First-principles data

rev-vdW-DF2 run on Ba2Pt3, (110) film, about 7 Å thick, with Ni for the outermost Pt finished: work function Φ = 2.96 eV
PBEsol run on tantalum monoarsenide (TaAs) (#194), (10-10)-oriented surface, 11.6 Å thick film finished: work function Φ = 4.47 eV
r2SCAN run on Sr-Au-Ag compound SrAuAg (#62), (110)-oriented surface, 6.0 Å thick film finished: work function Φ = 3.42 eV
HISS run on V-Cu compound VCu2 (#139), (110)-oriented surface, 8.8 Å thick film finished: work function Φ = 3.95 eV
PBEsol run on RhPt2B (rhodium platinum boride) (#59), (100)-oriented surface, 8.3 Å thick film (remark: doubtful: the cells may differ in a second way, such as a distortion that only some of them made, so their differences needn't come from the stated change) finished: work function Φ = 5.27 eV
r2SCAN run on A15 wolfram(110) surface, 4.4 Å thick film finished: work function Φ = 4.59 eV; vs measured: W (bcc, Im-3m): work function 5.25 eV (single crystal, (110) face, field emission retarding potential)
optB88-vdW run on Ru-Sn compound RuSn (#221), (110)-oriented surface, 4.5 Å thick film finished: work function Φ = 4.86 eV
r2SCAN+D3(BJ) run on Mg-Pt-Sn compound MgPtSn (#189), (10-10)-oriented surface, 10.7 Å thick film finished: work function Φ = 4.48 eV